Simulation summary

r2SCAN meta-GGA predicts that MnSi2 (space group I4/mmm) has an elastic constant C12 of 168.1 GPa, an elastic constant C13 of 109.7 GPa, an elastic constant C33 of 486.6 GPa, an elastic constant C44 of 190.3 GPa, a largest atomic spin magnetic moment of 1.160 μB and a mL (most magnetic element) of 0.002 μB.

r2SCAN+SOC gives the Pt7Ti (100) surface (space group I4/mmm) (9.7 Å film) a computed bandgap energy of 0.00 eV.